PBEsol run on magnesium titanate (MgTiO₃) [Cmcm, no. 63], with the lattice vectors of MgSiO₃ finished: average electron effective mass = 0.90 m_e
r²SCAN+D3(BJ)-ATM run on C₁₀H₁₂P₂O₄ [P1̄, no. 2] finished: enthalpy of formation = -0.29 eV atom⁻¹
HSE06 run on Cu₃RhSc₄ [P4/mmm, no. 123] finished: incompressibility = 100 GPa
r2SCAN run on Pt₆MnCr [P4/mmm, no. 123] finished: net magnetization = 0.99 μ_B/atom